Simulation summary

Cu$_2$FeSc$_2$RhO$_7$ [R3m] by r2SCAN+U → E(trial's own order) − E(lowest order found, collinear or not) 20.2 meV per magnetic atom, frozen-geometry noncollinear (NCL) energy gain 23.3 meV per magnetic atom, spin-spin angle θ$_{ij}$ of the nearest noncollinear pair 120 deg, E(lowest collinear) − E(noncollinear) 20.2 meV per magnetic atom, E(lowest coplanar or collinear) − E(noncoplanar) 0.0 meV per magnetic atom, energy gain of the most stable spin configuration, collinear or otherwise, over ferromagnetic alignment 280 meV per magnetic atom
Li4MnTe3 [P-3m1] by r2SCAN+rVV10 → E(trial's own order) − E(lowest order found, collinear or not) 8.4 meV per magnetic atom, frozen-geometry noncollinear (NCL) energy gain 7.0 meV per magnetic atom, spin-spin angle θ$_{ij}$ of the nearest noncollinear pair 120 deg, E(lowest collinear) − E(noncollinear) 6.6 meV per magnetic atom, E(lowest coplanar or collinear) − E(noncoplanar) 0.0 meV per magnetic atom, energy gain of the most stable spin configuration, collinear or otherwise, over ferromagnetic alignment 68 meV per magnetic atom
calcium ferrite [R$\bar{3}$m] by r2SCAN → E(trial's own order) − E(lowest order found, collinear or not) 9.3 meV per magnetic atom, frozen-geometry noncollinear (NCL) energy gain 15.6 meV per magnetic atom, spin-spin angle θ$_{ij}$ of the nearest noncollinear pair 121 deg, E(lowest collinear) − E(noncollinear) 9.3 meV per magnetic atom, E(lowest coplanar or collinear) − E(noncoplanar) 0.0 meV per magnetic atom, energy gain of the most stable spin configuration, collinear or otherwise, over ferromagnetic alignment 193 meV per magnetic atom
In$_6$IrO$_{12}$ [R$\bar{3}$] by r2SCAN → E(trial's own order) − E(lowest order found, collinear or not) 0.0 meV per magnetic atom, frozen-geometry noncollinear (NCL) energy gain 0.0 meV per magnetic atom, E(lowest collinear) − E(noncollinear) 0.0 meV per magnetic atom, E(lowest coplanar or collinear) − E(noncoplanar) 0.0 meV per magnetic atom, energy gain of the most stable spin configuration, collinear or otherwise, over ferromagnetic alignment 5 meV per magnetic atom, magnetisation μ₀M with spins free to rotate 0.00 T
LaCu$_2$MnFeTc$_3$O$_{12}$ [P1] by r2SCAN+U+rVV10 → E(trial's own order) − E(lowest order found, collinear or not) 0.0 meV per magnetic atom, frozen-geometry noncollinear (NCL) energy gain 0.0 meV per magnetic atom, E(lowest collinear) − E(noncollinear) 0.0 meV per magnetic atom, E(lowest coplanar or collinear) − E(noncoplanar) 0.0 meV per magnetic atom, energy gain of the most stable spin configuration, collinear or otherwise, over ferromagnetic alignment 164 meV per magnetic atom, magnetisation μ₀M with spins free to rotate 0.00 T
KSrMnRuO6 [F-43m] by r2SCAN → E(trial's own order) − E(lowest order found, collinear or not) 0.0 meV per magnetic atom, frozen-geometry noncollinear (NCL) energy gain 0.0 meV per magnetic atom, E(lowest collinear) − E(noncollinear) 0.0 meV per magnetic atom, E(lowest coplanar or collinear) − E(noncoplanar) 0.0 meV per magnetic atom, energy gain of the most stable spin configuration, collinear or otherwise, over ferromagnetic alignment 202 meV per magnetic atom, magnetisation μ₀M with spins free to rotate 0.01 T
Li$_4$Mn$_8$Fe$_3$GaO$_{16}$ [P$\bar{4}$m2] by r2SCAN+U → E(trial's own order) − E(lowest order found, collinear or not) 16.1 meV per magnetic atom, frozen-geometry noncollinear (NCL) energy gain 14.2 meV per magnetic atom, spin-spin angle θ$_{ij}$ of the nearest noncollinear pair 124 deg, E(lowest collinear) − E(noncollinear) 16.1 meV per magnetic atom, E(lowest coplanar or collinear) − E(noncoplanar) 0.0 meV per magnetic atom, energy gain of the most stable spin configuration, collinear or otherwise, over ferromagnetic alignment 213 meV per magnetic atom
manganese monoxide [P6$_3$/mmc] by r2SCAN+U → E(trial's own order) − E(lowest order found, collinear or not) 0.0 meV per magnetic atom, frozen-geometry noncollinear (NCL) energy gain 0.0 meV per magnetic atom, E(lowest collinear) − E(noncollinear) 0.0 meV per magnetic atom, E(lowest coplanar or collinear) − E(noncoplanar) 0.0 meV per magnetic atom, energy gain of the most stable spin configuration, collinear or otherwise, over ferromagnetic alignment 82 meV per magnetic atom, magnetisation μ₀M with spins free to rotate 0.00 T
Cu2FeRh3O7 [R3m] by r2SCAN+U → E(trial's own order) − E(lowest order found, collinear or not) 24.0 meV per magnetic atom, frozen-geometry noncollinear (NCL) energy gain 24.5 meV per magnetic atom, spin-spin angle θ$_{ij}$ of the nearest noncollinear pair 120 deg, E(lowest collinear) − E(noncollinear) 20.9 meV per magnetic atom, E(lowest coplanar or collinear) − E(noncoplanar) 0.0 meV per magnetic atom, magnetisation μ₀M with spins free to rotate 0.00 T
Ag$_3$ZnFe$_3$F$_{14}$ [R$\bar{3}$m] by r2SCAN → E(trial's own order) − E(lowest order found, collinear or not) 10.2 meV per magnetic atom, frozen-geometry noncollinear (NCL) energy gain 10.7 meV per magnetic atom, spin-spin angle θ$_{ij}$ of the nearest noncollinear pair 120 deg, E(lowest collinear) − E(noncollinear) 10.2 meV per magnetic atom, E(lowest coplanar or collinear) − E(noncoplanar) 0.0 meV per magnetic atom, energy gain of the most stable spin configuration, collinear or otherwise, over ferromagnetic alignment 80 meV per magnetic atom
Na$_7$TaMo$_4$Tc$_3$O$_{24}$ [P1] by r2SCAN+U → E(trial's own order) − E(lowest order found, collinear or not) 15.8 meV per magnetic atom, frozen-geometry noncollinear (NCL) energy gain 22.0 meV per magnetic atom, spin-spin angle θ$_{ij}$ of the nearest noncollinear pair 120 deg, E(lowest collinear) − E(noncollinear) 15.8 meV per magnetic atom, E(lowest coplanar or collinear) − E(noncoplanar) 0.0 meV per magnetic atom, energy gain of the most stable spin configuration, collinear or otherwise, over ferromagnetic alignment 164 meV per magnetic atom
Ca$_5$V$_3$O$_{13}$ [P6$_3$/m] by r2SCAN → E(trial's own order) − E(lowest order found, collinear or not) 0.0 meV per magnetic atom, frozen-geometry noncollinear (NCL) energy gain 0.0 meV per magnetic atom, E(lowest collinear) − E(noncollinear) 0.0 meV per magnetic atom, E(lowest coplanar or collinear) − E(noncoplanar) 0.0 meV per magnetic atom, energy gain of the most stable spin configuration, collinear or otherwise, over ferromagnetic alignment 12 meV per magnetic atom, magnetisation μ₀M with spins free to rotate 0.00 T
Cu$_3$InO$_6$ [Cmmm] by r2SCAN+U → E(trial's own order) − E(lowest order found, collinear or not) 0.0 meV per magnetic atom, frozen-geometry noncollinear (NCL) energy gain 0.0 meV per magnetic atom, E(lowest collinear) − E(noncollinear) 0.0 meV per magnetic atom, E(lowest coplanar or collinear) − E(noncoplanar) 0.0 meV per magnetic atom, energy gain of the most stable spin configuration, collinear or otherwise, over ferromagnetic alignment 26 meV per magnetic atom, magnetisation μ₀M with spins free to rotate 0.00 T
NaLaTaMoO$_6$ [P2$_1$] by r2SCAN → E(trial's own order) − E(lowest order found, collinear or not) 2.5 meV per magnetic atom, frozen-geometry noncollinear (NCL) energy gain 2.3 meV per magnetic atom, spin-spin angle θ$_{ij}$ of the nearest noncollinear pair 135 deg, E(lowest collinear) − E(noncollinear) 2.5 meV per magnetic atom, E(lowest coplanar or collinear) − E(noncoplanar) 0.0 meV per magnetic atom, energy gain of the most stable spin configuration, collinear or otherwise, over ferromagnetic alignment 55 meV per magnetic atom
KMoO2 [R-3m] by r2SCAN+U → E(trial's own order) − E(lowest order found, collinear or not) 0.0 meV per magnetic atom, frozen-geometry noncollinear (NCL) energy gain 8.6 meV per magnetic atom, E(lowest collinear) − E(noncollinear) 0.0 meV per magnetic atom, E(lowest coplanar or collinear) − E(noncoplanar) 0.0 meV per magnetic atom, energy gain of the most stable spin configuration, collinear or otherwise, over ferromagnetic alignment 61 meV per magnetic atom, magnetisation μ₀M with spins free to rotate 0.00 T
(H$_3$O)Ru$_3$O$_6$(SO$_4$)$_2$ [R3m] by r2SCAN+rVV10 → E(trial's own order) − E(lowest order found, collinear or not) 0.0 meV per magnetic atom, frozen-geometry noncollinear (NCL) energy gain 6.7 meV per magnetic atom, E(lowest collinear) − E(noncollinear) 0.0 meV per magnetic atom, E(lowest coplanar or collinear) − E(noncoplanar) 0.0 meV per magnetic atom, energy gain of the most stable spin configuration, collinear or otherwise, over ferromagnetic alignment 65 meV per magnetic atom, magnetisation μ₀M with spins free to rotate 0.06 T
Fe$_9$(OH)$_{27}$·5H$_2$O [P1] by r2SCAN+U+rVV10 → E(trial's own order) − E(lowest order found, collinear or not) 7.5 meV per magnetic atom, frozen-geometry noncollinear (NCL) energy gain 7.0 meV per magnetic atom, spin-spin angle θ$_{ij}$ of the nearest noncollinear pair 121 deg, E(lowest collinear) − E(noncollinear) 7.5 meV per magnetic atom, E(lowest coplanar or collinear) − E(noncoplanar) 0.0 meV per magnetic atom, energy gain of the most stable spin configuration, collinear or otherwise, over ferromagnetic alignment 123 meV per magnetic atom
Mg$_2$TiO$_3$ [P$\bar{3}$m1] by r2SCAN+U → E(trial's own order) − E(lowest order found, collinear or not) 0.0 meV per magnetic atom, frozen-geometry noncollinear (NCL) energy gain 0.0 meV per magnetic atom, E(lowest collinear) − E(noncollinear) 0.0 meV per magnetic atom, E(lowest coplanar or collinear) − E(noncoplanar) 0.0 meV per magnetic atom, magnetisation μ₀M with spins free to rotate 0.00 T, net magnetic moment per magnetic atom with unconstrained spin directions 0.00 Bohr magnetons
K$_3$OsNb$_2$O$_9$ [Cmcm] by r2SCAN → E(trial's own order) − E(lowest order found, collinear or not) 22.7 meV per magnetic atom, frozen-geometry noncollinear (NCL) energy gain 22.4 meV per magnetic atom, spin-spin angle θ$_{ij}$ of the nearest noncollinear pair 120 deg, E(lowest collinear) − E(noncollinear) 22.7 meV per magnetic atom, E(lowest coplanar or collinear) − E(noncoplanar) 0.0 meV per magnetic atom, energy gain of the most stable spin configuration, collinear or otherwise, over ferromagnetic alignment 205 meV per magnetic atom
Cu$_3$CdO$_4$ [Pm$\bar{3}$n] by r2SCAN+U → E(trial's own order) − E(lowest order found, collinear or not) 0.0 meV per magnetic atom, frozen-geometry noncollinear (NCL) energy gain 0.0 meV per magnetic atom, E(lowest collinear) − E(noncollinear) 0.0 meV per magnetic atom, E(lowest coplanar or collinear) − E(noncoplanar) 0.0 meV per magnetic atom, energy gain of the most stable spin configuration, collinear or otherwise, over ferromagnetic alignment 70 meV per magnetic atom, magnetisation μ₀M with spins free to rotate 0.00 T
MnHfN2 [P3m1] by r2SCAN → E(trial's own order) − E(lowest order found, collinear or not) 27.1 meV per magnetic atom, frozen-geometry noncollinear (NCL) energy gain 38.4 meV per magnetic atom, spin-spin angle θ$_{ij}$ of the nearest noncollinear pair 120 deg, E(lowest collinear) − E(noncollinear) 27.1 meV per magnetic atom, E(lowest coplanar or collinear) − E(noncoplanar) 0.0 meV per magnetic atom, energy gain of the most stable spin configuration, collinear or otherwise, over ferromagnetic alignment 360 meV per magnetic atom
iron(III) oxybromide [P3m1] by r2SCAN+U+rVV10 → E(trial's own order) − E(lowest order found, collinear or not) 10.2 meV per magnetic atom, frozen-geometry noncollinear (NCL) energy gain 12.6 meV per magnetic atom, spin-spin angle θ$_{ij}$ of the nearest noncollinear pair 120 deg, E(lowest collinear) − E(noncollinear) 9.1 meV per magnetic atom, E(lowest coplanar or collinear) − E(noncoplanar) 0.0 meV per magnetic atom, energy gain of the most stable spin configuration, collinear or otherwise, over ferromagnetic alignment 98 meV per magnetic atom
FeMoO3 [R-3, No. 148] by r2SCAN+U → E(trial's own order) − E(lowest order found, collinear or not) 0.0 meV per magnetic atom, frozen-geometry noncollinear (NCL) energy gain 0.0 meV per magnetic atom, E(lowest collinear) − E(noncollinear) 0.0 meV per magnetic atom, E(lowest coplanar or collinear) − E(noncoplanar) 0.0 meV per magnetic atom, energy gain of the most stable spin configuration, collinear or otherwise, over ferromagnetic alignment 289 meV per magnetic atom, magnetisation μ₀M with spins free to rotate 0.00 T
Fe3MoO6 [P-1] by r2SCAN+U → E(trial's own order) − E(lowest order found, collinear or not) 0.0 meV per magnetic atom, frozen-geometry noncollinear (NCL) energy gain 0.0 meV per magnetic atom, E(lowest collinear) − E(noncollinear) 0.0 meV per magnetic atom, E(lowest coplanar or collinear) − E(noncoplanar) 0.0 meV per magnetic atom, energy gain of the most stable spin configuration, collinear or otherwise, over ferromagnetic alignment 252 meV per magnetic atom, magnetisation μ₀M with spins free to rotate 0.22 T